First-principles data

According to OFR2, MoNi3Zn2 (P4/mmm) (remark: doubtful: it includes the strain energy of another functional's geometry) has a formation enthalpy of -0.2 eV per atom.
According to MACE-MPA-0 (machine-learned potential), AgScSe2 (R-3m) has a formation enthalpy of -1.0 eV per atom.
At the PET-OMat-S+D3(BJ) (machine-learned potential) level, SnAsSe (Pnna) shows a formation enthalpy of -0.2 eV per atom.
At the PET-MAD-S 1.6 (machine-learned potential) level, ZrWSn2Se6S2 (C2/m) shows a formation enthalpy of -0.7 eV per atom.
According to r²SCAN, Ca3SiO (Imma) has a formation enthalpy of -1.6 eV per atom.
At the r²SCAN level, Ti2RhPtPb2 (P-6m2) shows a formation enthalpy of -0.3 eV per atom.
At the r2SCAN+rVV10 level, V4Ru6ZnIn (I4/mmm) shows a formation enthalpy of -0.3 eV per atom.
At the HSE level, SnGeTe (P4/nmm) shows a formation enthalpy of 0.1 eV per atom.
At the GGA-PBEsol level, NaAu2AlF6 (R-3) shows a formation enthalpy of -2.0 eV per atom.
At the vdW-DF3-opt1 level, Zn3PtSn8 (Pm-3m) shows a formation enthalpy of 0.0 eV per atom.
According to MS2, WMo3Se8 (P-6m2) (remark: doubtful: it includes the strain energy of another functional's geometry) has a formation enthalpy of -0.7 eV per atom.
According to HSE06+D3(BJ), Pt2Se3S (P2/m) (remark: doubtful: it includes the strain energy of another functional's geometry) has a formation enthalpy of -0.4 eV per atom.
According to rVV10, HfTeH2 (R-3m) has a formation enthalpy of -0.5 eV per atom.
At the r²SCAN level, Ru4Al3Ge (Pmmm) shows a formation enthalpy of -0.6 eV per atom.
At the HSE level, Sn2In2Te5 (Cm) shows a formation enthalpy of -0.3 eV per atom.
At the PET-OMat-S (machine-learned potential) level, In4GaAs4Sb (R3m) shows a formation enthalpy of -0.2 eV per atom.
According to r²SCAN, MgHgTeSe (Cm) has a formation enthalpy of -0.7 eV per atom.
According to GAM, GaO (F-43m) has a formation enthalpy of -1.0 eV per atom.
At the HSE level, BaPdGe2 (R-3m) (remark: doubtful: it includes the strain energy of another functional's geometry) shows a formation enthalpy of -0.7 eV per atom.
According to SCAN+rVV10, LiSrZrAu (F-43m) has a formation enthalpy of -0.1 eV per atom.
At the GGA-PBEsol level, Cu2SnSb (R-3m) shows a formation enthalpy of 0.2 eV per atom.
According to vdW-DF3-opt2, CsNaSn2Sb2 (P-3m1) has a formation enthalpy of -0.3 eV per atom.
According to PET-OMAD-S+D3(BJ) (machine-learned potential), Ga2Al4Sb3As3 (Pmm2) has a formation enthalpy of -0.1 eV per atom.
According to r²SCAN, Be2GeSiP4 (I-4) has a formation enthalpy of -0.4 eV per atom.
At the GGA-PBEsol level, HfWN (P31m) shows a formation enthalpy of -0.9 eV per atom.
According to r²SCAN, Cs2Be2BrCl5 (Cm) has a formation enthalpy of -1.9 eV per atom.
At the MS0 level, Sn2TeSe6 (P-31m) (remark: doubtful: it includes the strain energy of another functional's geometry) shows a formation enthalpy of -0.2 eV per atom.
According to HSE, Nb6MoZn (I4/mmm) has a formation enthalpy of 0.0 eV per atom.
According to r²SCAN, Mo2Ge3 (I4/mmm) has a formation enthalpy of 0.1 eV per atom.
At the HSE level, In2Ga4AsN3Sb2 (P1) (remark: doubtful: it includes the strain energy of another functional's geometry) shows a formation enthalpy of 0.0 eV per atom.
According to BEEF-vdW, SnPbCd2SeTe3 (Pm) has a formation enthalpy of -0.4 eV per atom.
According to HSE, IrRh5Ni3 (P31m) has a formation enthalpy of -0.1 eV per atom.